Calculated properties

When cleavage along a (100) plane doped with Sc at Ti sites in cubic titanium(III) nitride (Fm-3m) (Sc coverage 2.79 nm⁻², i.e. 1 per 4 surface primitive cells, neutral supercell, 2.12 Å interplanar spacing at the cut, both fracture faces terminated by Ti and N) is calculated with PBEsol on rescaled r²SCAN geometries (remark: not checked against measurements), the relaxed ΔW_sep per Sc atom (bulk-to-surface E_seg, negative if embrittling) is -0.35 eV, the relative change in relaxed work of separation with respect to the pure crystal is -5.3 % and the relaxed work of separation W_sep (both surfaces combined) is 2.82 J m-2.